First-principles data

1. added Ca atom in a-SiCN:H (H content 21 at.%), Fermi level at mid-gap: PBEsol on r2SCAN geometries (remark: not checked against measurements; the glass is a bond-switching model; no lower charge was tried; the guest binds to a flaw of the glass in some cells; this method may prefer other sites) ground-state charge state 0.00 e
2. bare 4H-SiC(11-20), Hf atom (bonded to 4 Cl, and to C of the surface) of intact adsorbed HfCl4, coverage 0.93 per nm²: r2SCAN ΔSCF on r2SCAN+rVV10 geometries (remark: not checked against measurements; less sure for a transition metal in a compound) initial-state contribution to the hafnium 4f7/2 chemical shift from hafnium with 4 bonded chlorine neighbours in HfCl4 vapour 0.25 eV
3. a-SiO2-coated a-InGaZnO4, Si atom (bonded to 4 O at 1.58 to 1.63 Å; 3.0 Å from the defect's centre; 2.9 Å into the amorphous SiO2 from the interface) at an O vacancy with added F (charge +1; 5.7 Å into the amorphous SiO2 from the interface) in a stack: HSE (remark: one small model of the interface) ground-state IAO charge of Si 1.84 e
4. amorphous SiO2 surface model (OH coverage = 4.1 nm⁻²), band of the O-H stretch of hydrogen-bonded OH bonded to Si (the lower in wavenumber of 2 such; one mode per cell) at the reacting site after the step O-H* + O-Hf(OH)3* → (O)2Hf(OH)2* + H2O (earlier: HfCl4 binds at O-H and loses Cl as HCl, then H2O replaces the grafted group's Cl with OH, releasing HCl (three times)), 1.5 nm² cell: r2SCAN+rVV10 (remark: such values missed their lab check in r2SCAN+rVV10; one small patch, and a learned potential made the glass; the product may have lower forms) harmonic frequency 3245 1/cm, harmonic wavenumber with deuterium substituted for hydrogen 2370 1/cm